formula & symmetry & system & theory & DOS within ~0.4 eV of EF [states/eV per atom] \\
\hline
RhCoCuAl3 & No. 5 & - & DFT (r2SCAN) & 0.438 \\
NbWS4 & R3m & neutral S vacancy (site 7 of 8), 36-atom cell & optB88-vdW & 0.399 \\